{"formula": "Lu2BiO2", "case": "(101) film, about 7 Å thick (on the ordered crystal's own axes), with La for the outermost Lu", "xc": "N12", "remark": "doubtful", "work function φ [eV]": 1.56}
{"formula": "CuPdZrMg", "sg": "F-43m, #216", "case": "(110) slab, 9.1 Å thick film", "xc": "LDA", "work function φ [eV]": 3.89}